Ru<sub>3</sub>Pt<sub>2</sub>ZnO<sub>12</sub> (Cmmm) (double counting: following, kelvin: 600, wavelength: 633) was studied in r2SCAN+DMFT at 600 K with no U on the anions, paramagnetic, from the conductivity under 0.5 eV, where its DMFT plasma frequency from the optical conductivity below 0.5 eV equals 2.79 eV.